Computed values

When ZrNbS$_4$ (zirconium niobium sulfide) in #10 is calculated with r2SCAN+D3(BJ), the formation energy is -1.53 eV per atom. When Ca$_2$TiSe$_4$ (calcium titanium selenide) in #65 is calculated with PBEsol, the extinction coefficient at 193 nm is 1.728.